{"formula": "bare copper(111)", "case": "tetrakis(dimethylamido)hafnium adsorbed on a full inhibitor layer of butyltrihydroxysilane (bound by Si(nBu)(OH)3 → SiC4H11O3* + ½ H2; 5.4 per nm²), less one molecule per cell,, A = 1.48 nm² per cell", "xc": "r2SCAN+rVV10", "remark": "the reference layer relaxed to a lower form", "shortest distance from the molecule's Hf to an inhibitor's H [Å]": 3.25, "height of the precursor's Hf above the undisturbed layer's top heavy atom [Å]": 3.2, "net Bader charge of the adsorbed molecule [e]": 0.02}
{"formula": "α-cristobalite SiO2(101) with 4.9 single silanols per nm²", "case": "reaction O-H* + Mo(PhEt)2 → O-Mo(PhEt)(PhEt·H)* (Mo(PhEt)2 = bis(ethylbenzene)molybdenum), 1.63 nm² cell", "xc": "optB88-vdW//r2SCAN+rVV10", "remark": "not checked against measurements", "reaction energy (from the separated reactants to the adsorbed products) [eV]": -0.97}
{"formula": "amorphous HfO2 with 6.7 OH·nm⁻² following the surface reaction O-H* + Ru(cymene)(chd) → O-Ru(cymene)(chd·H)*", "case": "reaction Ru(cymene)(chd·H)* + H2 → RuH(cymene)(chd·H)* + H* (with that H on an atom that held the fragment), A = 1.19 nm², P = 10 Pa", "xc": "transition-state theory on optB88-vdW//r2SCAN+rVV10", "remark": "not checked against measurements; a lower path may exist; one patch of a glass that a learned potential made; with estimated vibrations", "log10 of the rate constant of the reaction from the adsorbed state in s⁻¹ (250 °C)": -2.1}
{"formula": "bare W(110)", "case": "reaction [C4H9S]* + MoCl5 → Cl* + [C4H9S]MoCl4 at a full inhibitor layer of butanethiol (bound by BuSH → C4H9S* + ½ H2; 6.1 per nm²), 1.48 nm² cell, gas at 10 Pa", "xc": "transition-state theory on r2SCAN+rVV10", "remark": "not checked against measurements; each molecule is taken to wait as the bound ion; from a constrained structure, not a true saddle; the top may be a constrained point on the way into the layer; with estimated vibrations", "log10 of the reaction probability per collision (400 °C)": -14.2}
{"formula": "(0001) surface of ruthenium with all fcc hollow sites occupied by hydrogen atoms", "case": "reaction Ru(dmbd)(CO)3 → Ru(CO)3* + dmbd* (Ru(dmbd)(CO)3 = tricarbonyl(2,3-dimethylbutadiene)ruthenium), A = 1.01 nm² per cell", "xc": "rev-vdW-DF2//r2SCAN+rVV10", "remark": "not checked against measurements", "reaction energy (from the separated reactants to the adsorbed products) [eV]": -0.54}
{"formula": "bare TiN(100) surface", "case": "reaction Mo(CO)6 → Mo(CO)5* + CO* at a full inhibitor layer of 1,2,4-triazole (bound by triazole → C2H2N3* + ½ H2; 5.6 per nm²), A = 1.78 nm², P = 10 Pa", "xc": "transition-state theory on optB88-vdW//r2SCAN+rVV10", "remark": "not checked against measurements; from a constrained structure, not a true saddle; its electronic state is in doubt; with estimated vibrations", "log10 of the rate constant of the reaction from the adsorbed state in s⁻¹ (250 °C)": -32.4}